Computed values

Compound, Case, Method, "r(Co-I) at the TS, bond formed [Å]", "Co-I distance at the transition state, a bond that the reaction breaks, shorter of two [Å]", "Co–I distance at the saddle point, longer of two bonds broken by the reaction [Å]", Minimum possible magnitude of the TS imaginary frequency [cm⁻¹]
Co(0001) with 1.2 I/nm² on the terrace, "etch step *CoI + *I → CoI2(g) (the Co is an adatom, and takes I from the terrace), cell area 0.84 nm²", r²SCAN+rVV10, 3.20, 2.71, 2.72, 47